## an O vacancy with added F near the interface of amorphous HfO2 on amorphous InGa3Zn2O8, 2.0 Å into the amorphous HfO2 from interface 1
HISS results
remark: one site in one model; shallow levels aren't counted
stable charge state q for any E_F in the a-InGa₃Zn₂O₈ gap: 1 e